Calculated properties

When the dissociation of adsorbed SiH2I2 into adsorbed SiH2I and I on the Si-terminated C54-TiSi2(111) surface precovered with 10.3 CH3/nm² (lateral cell area: 1.36 nm²) is calculated with RPBE//rev-vdW-DF2 (remark: the surface itself rearranges; the layer rearranges into a lower form than its reference; the layer has a lower arrangement that the search missed; counts from the reactant's rearranged layer; may include a further rebuilding of the surface; the barrier may be too low, as DFT didn't follow the whole path; the reactant is unbound in this method, so this means little), the transition-state energy relative to the adsorbed reactant is 1.93 eV. When Si at the Al position in α-aluminum oxide (net magnetization 0 μB (q = -1), 1 μB (q = -2)) is calculated with r2SCAN (remark: it has rearranged away from the named sites; this method missed its lab check), the trap level E_t − E_v (1-/2-) is 6.87 eV and the trap depth E_c − E_t (1-/2-) is 0.28 eV. We ran HSE06-D3(BJ)//r²SCAN+rVV10 on the reaction H2(g) + Cl* → H* + HCl(g) (exchange with a surface group; the molecule's H atom bonds to the surface group's Cl atom, and the rest of the molecule stays on the surface) at a surface In atom on H/InN(0001), with the reaction site excluded from the H coverage (3/4 ML H, with an H-terminated In neighbour, 1.30 nm² supercell) (remark: not checked against measurements) and found that its pre-reaction adsorption energy, negative when bound is -0.21 eV and its reaction energy ΔE, separated reactants → separated products is 1.35 eV. When transgranular (lattice) diffusion of C in fcc Au is calculated with RPBE (remark: the same calculation in r2SCAN missed its lab check), the migration barrier of interstitial C is 0.49 eV. When the reaction Ni(EtCp)2(g) + 39/5 H2(g) → Ni(s) + 28/5 C2H4(g) + 14/5 CH4(g) is calculated with r²SCAN+rVV10//rev-vdW-DF2 (remark: this method missed its lab check, putting depositions too far uphill), the ΔE_elec of reaction is -1.97 eV, the reaction free energy ΔG(T = 200 °C, p_i = 1 bar for each gas) is -1.73 eV, the reaction free energy ΔG(T = 300 °C, p_i = 1 bar for each gas) is -1.87 eV and the reaction free energy ΔG(T = 400 °C, p_i = 1 bar for each gas) is -1.99 eV. When a free-standing 0.61 nm diameter [111] nanowire of TaC (space group Fm-3m) (20 atoms per repeat, as Ta10C10) is calculated with PBEsol on rescaled r²SCAN geometries (remark: this method missed its lab check on elements' work functions), the WF is 3.63 eV. When the etch step (*O)3Si(OH) + HF(g) + NH3(g) → (*O)2SiF(OH) + *OH + NH3(g) (HF breaking the Si-O back bond, with NH3 as the proton's relay) on non-crystalline SiO2 with free OH at an areal density of 1.4 nm⁻² (scission of the 1.66 Å bond at the Si with starting Si-O bonds of 1.62, 1.63, 1.65 and 1.66 Å, in-plane cell area 1.45 nm²) is calculated with HSE06-D3(BJ)//r²SCAN+rVV10 (remark: one patch of a glass that a learned potential made; one site of one small amorphous model; other bonds change too; the surface is metastable, as it has a lower form), the computed HOMO–LUMO gap of the thin slab after the step (including surface states, any gaseous product removed) is 6.85 eV, the highest occupied energy level of the slab relative to vacuum after the reaction step and removal of any gaseous product is -8.42 eV and the bottom of the slab's unoccupied states relative to vacuum at the end of the step, with any evolved gas removed is -1.57 eV. When a free-standing (111) film of 6 cation layers cut from polar orthorhombic (Pca21) HfO2 (polar axis c, with 1 × (OH⁻ added on the positive face and H⁺ added on the negative face), doped with 2 La for Hf and 1 O vacancy per 45 Å² cell, dopants in the outermost cation layer at the polarization's negative face) is calculated with r²SCAN+rVV10 (remark: not checked against measurements; includes a lasting rearrangement of the host), the solution energy (hexagonal La2O3 consumed, monoclinic HfO2 formed) is -0.657 eV per La. We ran binary-encounter-Bethe (BEB) theory on G0W0 levels//ωB97X-D3(BJ) on gaseous Mo(NtBu)2F2 (name: bis(tert-butylimido)difluoromolybdenum) (remark: not checked against measurements) and found that its total electron-impact ionization cross section at 70 eV is 33.4 Å², its total electron-impact ionization cross section at 100 eV is 33.1 Å², its total electron-impact ionization cross section at 200 eV is 27.0 Å², its total electron-impact ionization cross section at 500 eV is 16.2 Å² and its total electron-impact ionization cross section at 1000 eV is 9.91 Å². We ran r2SCAN on an ordered alloy with lead at a site fraction x = 1/16 on the molybdenum sublattice of molybdenum (Mo) (space group Im-3m, no. 229) (uncharged Mo15Pb ordered cell, symmetry Pm-3m, pulled along [100] under uniaxial stress) and found that its tensile Cauchy stress σ at a strain of 15% is 21.7 GPa and its tensile Cauchy stress σ at a strain of 17.5% is 20.7 GPa. We ran PBEsol on a random distribution of Re on the Ta sublattice of tantalum metal (Ta) (space group Im-3m, no. 229) (c = 12.0/100 per lattice site) and found that its density ρ is 17.7 g/cm^3 and its (V − V_perfect)/V_perfect at equal number of lattice sites (uncertainty ≥ 0.5 pp) is -2.7 %. When a Mg interstitial in wurtzite aluminum nitride (neutral defects, 1 × 10²⁰ cm⁻³, directionally averaged) is calculated with r²SCAN + T-matrix and Boltzmann transport (remark: this method missed its lab check), the relative decrease in lattice thermal conductivity κ_L at 300 K is 64 % and the increase in thermal resistivity at 300 K is 5.2 m K/kW.